crystal	case	functional	energy above the competing phase assemblage with the Perdew-Burke-Ernzerhof functional [meV atom⁻¹]
CaC2-type yttrium dicarbide	compare: mixture	PBE against the same mixture	66